[DD-PBE0 on HSE06 geometries] beta-Si3N4 (space group #176), Sb(N), charge -1, spin 1/2, on the N site with 3 Si at a mean 1.74 Å, about Cs symmetry, nucleus: N with 3 Si at 1.68 to 1.83 Å, 1.83 Å from the atom with the most spin, mean of 2 alike (remark: this charge is never the stable one): ¹⁴N Fermi contact hyperfine constant = 58.3 MHz, ¹⁴N dipolar HFCC A_dip (A∥ = A_iso + 2A_dip) = 3.76 MHz, quadrupolar coupling constant CQ for nitrogen-14 = -1.88 MHz, net spin within the atom's Voronoi cell = 0.097 electrons